Simulation summary

perovskite (BaTiO3)_8 containing 2 Ba-site Na and 2 Ti-site Nb, one quasi-random structure, cell and atomic positions fully optimized by r2SCAN+rVV10 (remark: not checked against measurements) → energy relative to 0.75 perovskite BaTiO3 + 0.25 perovskite NaNbO3 87.2 meV per formula unit